Computed values

With HSE06, we obtain for a neutral Si interstitial in Zr5TaSi4 (space group P4/m) (30-atom cell, from the pure elements) (remark: doubtful: it includes the strain energy of another functional's geometry) a formation energy E$_f$ of 0.37 eV.
With r2SCAN+rVV10, we obtain for a 2D form of rhombohedral MnPt$_3$O$_8$ (space group R$\bar{3}$m, No. 166) (1-layer slab) (remark: not the ground state) a mean nearest-neighbour distance of 1.963 angstrom, a thickness between the outermost atoms of 1.952 angstrom and a lattice parameter a of 6.087 angstrom.
With vdW-DF2, we obtain for a (010)-oriented surface of orthorhombic TiNb$_3$Ga$_2$ (space group Cmmm, No. 65) (film 13.0 angstroms in thickness) a N(E) within ~0.2 eV of E$_F$ of 1.002 states/eV per atom.
With r2SCAN, we obtain for a neutral S interstitial in MgZn2S3 (space group I-4m2) (30-atom cell) a maximum host-atom displacement Δr$_{max}$ of 1.079 angstrom.
Calculations on WNi2 (space group P6/mmm) with MACE-MPA-0 (machine-learned potential) (remark: without LO-TO splitting) yield a highest phonon wavenumber at q = 0 (without LO–TO splitting) of 281 cm-1.
With r2SCAN, we obtain for a (100)-oriented surface of monoclinic YSc$_4$N$_5$ (space group C2/m, No. 12) (film 9.3 angstroms in thickness) a surface energy of 3.12 J/m^2.
Calculations on the (010) surface of Ta3V2Mo3 (space group Immm) (9.0 Å film) with r2SCAN yield a surface energy of 2.78 J/m^2.
Calculations on a neutral Ge vacancy (site 1 of 3) in PbGe4O9 (space group C2) (28-atom cell, from the pure elements) with HSE06 (remark: doubtful: it includes the strain energy of another functional's geometry) yield a formation energy E$_f$ of 13.16 eV.